DFT results

Compound	Space group	Case	Functional	Remark	Result
Ti8SiC3	R-3m	-	AM05	-	reflectance at 589 nm 47.70 %; refractive index at 589 nm 2.879; extinction coefficient at 589 nm 2.640; refractive index at 193 nm 1.123; extinction coefficient at 193 nm 2.323
KSbBr4	C2/m	-	r2SCAN+D3(BJ)	-	mean distance from the Br site to its first shell of neighbours 2.832 Å
C10H14N4NiO10	P-1	-	r2SCAN+rVV10	-	calculated band gap 2.54 eV
RbCaLuF6	P-6	-	TM	-	mean electron effective mass 0.53 m_e
YbMnIn5	P4/mmm	-	LAK	4f moments left out	density of states within about 0.2 eV of the Fermi level 0.392 states/eV per atom; largest spin moment on one atom 4.007 μB
Ta5Ru	Cmmm	-	MACE-MPA-0 (machine-learned potential)	-	volume 17.3 Å³/atom
IrRh6Cd	P4/mmm	on the lattice of IrRh6Zn	PET-OMAD-S (machine-learned potential)	-	elastic constant C44 180.5 GPa; Poisson's ratio (Hill average) 0.285; longitudinal speed of sound in a polycrystal 6.056 km/s; transverse speed of sound in a polycrystal 3.324 km/s; elastic Debye temperature 462.9 K
CaZnBiSb	I4/mmm	+1% biaxial strain in the (100) plane, other dimensions held	r²SCAN	-	density of states within about 0.2 eV of the Fermi level 0.126 states/eV per atom; energy relative to the unstrained cell 1.508 meV/atom; mean in-plane stress, positive in tension 0.857 GPa
FeCoMnNi	P2/m	on the lattice of FeCoPtNi	PBEsol	doubtful	density of states within about 0.2 eV of the Fermi level 1.256 states/eV per atom
Sc2ZrNiCu2Al3	Amm2	+1.5% biaxial strain in the (100) plane	HSE06	doubtful	energy relative to the unstrained cell 2.399 meV/atom
ScInSe2O8	P-3m1	-	r²SCAN	doubtful: two programs disagree under PBEsol	hole mass (harmonic mean over directions) 4.046 m_e
GaSeF	P6_3mc	-	HSE06	-	formation energy -1.25 eV/atom